Computed values

initially clean Pt(110) after adsorption of 18.4 Cl atoms per nm² (0.87 nm² cell) was studied in r²SCAN+rVV10 (remark: a rebuilt layer, which a real surface needn't reach; from a provisional projection; its electronic state is in doubt; r2SCAN+rVV10's magnetism here may be an artefact), where its arithmetic mean of the Cl-Pt ICOHP over added Cl atoms bonded to 2 Pt equals -2.64 eV and its mean ICOBI per Cl–Pt bond, added Cl with 2 Pt neighbours equals 0.41.